gas-phase dissociative ionization e⁻ + Ge(SiMe3)Cl3 → Ge(SiMe3)Cl2 + Cl⁺ + 2 e⁻; PBE0-D3(BJ)//ωB97X-D3(BJ) (remark: not checked against measurements); thermochemical threshold E$_{th}$(0 K) 16.84 eV
the gas-phase ion-pair formation e⁻ + GeF4(PH3) → GeF4⁻ + PH3⁺ + e⁻; ωB97M-V//ωB97X-D3(BJ) (remark: not checked against measurements); thermochemical threshold E$_{th}$(0 K) 8.42 eV
gas-phase DI channel e⁻ + RhBr$_{2}$ → 2e⁻ + RhBr⁺ + Br; CCSD(T)//ωB97X-D3(BJ) (remark: not checked against measurements; includes a large, rough spin-orbit shift); thermochemical threshold E$_{th}$(0 K) 11.29 eV
electron-impact fragmentation of RuF2Cl2 gas into the cation RuFCl2⁺ and the atomic anion F⁻; PBE0-D3(BJ)//ωB97X-D3(BJ) (remark: not checked against measurements; a ground state's spin is unsure); thermochemical threshold E$_{th}$(0 K) 9.69 eV
dissociative attachment of a free electron to V(O)H$_{2}$ (gas phase, products V(O)H⁻ and H); ωB97M-V//ωB97X-D3(BJ) (remark: not checked against measurements); thermochemical threshold E$_{th}$(0 K) 1.15 eV
gas-phase dissociative electron attachment e⁻ + GaMe2(acac) → GaMe(acac) + CH3⁻, acac: acetylacetonato; r²SCAN-D4//ωB97X-D3(BJ) (remark: not checked against measurements); thermochemical threshold E$_{th}$(0 K) 3.23 eV
the gas-phase dissociative ionization e⁻ + Si(iPr)Cl2 → SiCl2⁺ + iPr + 2 e⁻; B2GP-PLYP-D3(BJ)//ωB97X-D3(BJ) (remark: not checked against measurements); thermochemical threshold E$_{th}$(0 K) 11.28 eV
gas-phase DEA pathway from Rh(CO)(PF$_{3}$) to the fragment anion PF$_{3}$⁻ and its neutral counterpart Rh(CO); ωB97M-V//ωB97X-D3(BJ) (remark: not checked against measurements); thermochemical threshold E$_{th}$(0 K) 1.69 eV
ion-pair process e⁻ + BCl(NH$_{3}$) → [BCl]⁻ + [NH$_{3}$]⁺ + e⁻ (gas phase); PBE0-D3(BJ)//ωB97X-D3(BJ) (remark: not checked against measurements); thermochemical threshold E$_{th}$(0 K) 10.28 eV
gas-phase DI channel e⁻ + WSCl → 2e⁻ + WS⁺ + Cl; ωB97M-V//ωB97X-D3(BJ) (remark: not checked against measurements); thermochemical threshold E$_{th}$(0 K) 12.28 eV
gas-phase dissociative ionization e⁻ + nPrNH2 → C2H5 + CH2NH2⁺ + 2 e⁻, parent molecule: propylamine; r²SCAN-D4//ωB97X-D3(BJ); thermochemical threshold E$_{th}$(0 K) 9.49 eV
gas-phase DI channel e⁻ + AlH$_{2}$Br → 2e⁻ + AlH$_{2}$⁺ + Br; ωB97M-V//ωB97X-D3(BJ) (remark: not checked against measurements); thermochemical threshold E$_{th}$(0 K) 11.40 eV